DFT results

At the hybrid DFT (HSE06) level, a gallium substitutional in diamond (C) (charge 0, spin 1/2, about C3v symmetry, nucleus: C with 4 C at 1.52 to 1.56 Å, 4.17 Å from the atom with the most spin, mean of 3 alike) shows a principal ¹³C hyperfine value (smallest in size) of -0.07 MHz, a principal ¹³C hyperfine value (middle in size) of 0.13 MHz, a principal ¹³C hyperfine value (largest in size) of 7.53 MHz and a core-polarization part of the isotropic ¹³C hyperfine coupling of -2.46 MHz.